Crystal & Space group & Theory & Result \\
\hline
Y4RuGe8 & No. 25 & DFT-r2SCAN & plasma frequency 3.59 eV; root-mean-square Fermi velocity 4.62 ×10⁵ m/s; figure of merit ρ0λ 20.0 ×10⁻¹⁶ Ω m²; ħω_p,min 1.67 eV; ħω_p (max) 4.70 eV; ρλ product along the best axis 12.6 ×10⁻¹⁶ Ω m² \\
Fe3Ge2 & P-6m2 & DFT-r2SCAN & plasma frequency 4.50 eV; root-mean-square Fermi velocity 4.79 ×10⁵ m/s; figure of merit ρ0λ 13.7 ×10⁻¹⁶ Ω m²; ħω_p,min 3.63 eV; ħω_p (max) 4.87 eV; ρλ product along the best axis 12.1 ×10⁻¹⁶ Ω m² \\
CaLaMg2Ag4 & No. 166 & DFT-r2SCAN & plasma frequency 4.00 eV; root-mean-square Fermi velocity 5.16 ×10⁵ m/s; figure of merit ρ0λ 17.3 ×10⁻¹⁶ Ω m²; ħω_p,min 3.81 eV; ħω_p (max) 4.36 eV; ρλ product along the best axis 14.8 ×10⁻¹⁶ Ω m² \\
MgCu4Sn & No. 216 & DFT-r2SCAN & plasma frequency 4.27 eV; root-mean-square Fermi velocity 8.34 ×10⁵ m/s; figure of merit ρ0λ 23.3 ×10⁻¹⁶ Ω m² \\